| Crystal | Symmetry | Theory | Remark | Highest-frequency Γ mode without LO–TO splitting [cm-1] |
|---|---|---|---|---|
| ordered BaS0.25Se0.75 | Cmmm, orthorhombic | PET-OMAD-S (machine-learned potential) | without LO-TO splitting | 168 |
| VAg2 | Immm, orthorhombic | r²SCAN | not the ground state; doubtful; without LO-TO splitting | 202 |